Calculated properties

At the DFT (PBE) level, ZrCuSiAs (space group No. 129) shows a density of states within about 0.2 eV of the Fermi energy of 0.183 states/eV per atom.
At the DFT (r2SCAN) level, a (100) film of tungsten dioxide (about 10 Å thick, with S for the outermost O) shows a density of states within about 0.2 eV of the Fermi energy of 0.368 states/eV per atom.